Crystal	Symmetry	Case	Functional	Remark	Result
GeSe	Cm	neutral point defect V_Se (4-fold site), 30-atom simulation cell	r²SCAN	-	mean radial displacement of the defect's first coordination shell (positive outward) -0.459 Å; maximum atomic displacement in the host lattice 1.379 Å
BaCuGa3	I4mm	neutral point defect V_Cu, 25-atom simulation cell	r²SCAN	-	mean radial displacement of the defect's first coordination shell (positive outward) 0.210 Å; maximum atomic displacement in the host lattice 0.474 Å
K2Pd3Se4	Fddd	neutral point defect Pd_Se, 36-atom simulation cell	r²SCAN	doubtful: the result may have an error that comes from the set-up or the analysis	mean radial displacement of the defect's first coordination shell (positive outward) -0.140 Å
RbMgSb	P4/nmm	neutral Sb vacancy, 48-atom cell	r²SCAN	-	mean radial displacement of the defect's first coordination shell (positive outward) -0.080 Å; maximum atomic displacement in the host lattice 0.083 Å